Computed values

Calculations on the O-S pair (both atoms off-center substitutionals on Ir sites) in iridium (No. 225) (supercell of 108 sites, O and S 5.41 Å apart on sites 4.72 Å apart, no host atom adjacent to both, 3 Ir around O, 4 Ir around S) with r²SCAN yield a change in the relaxation volume on pairing of 0.3 Å³, a largest displacement of a host atom of 0.14 Å, a Bader charge of O of -0.80 e, a shortest O-Ir distance of 2.00 Å, a displacement of O off the lattice site of 1.13 Å and a Bader charge of S of -0.18 e.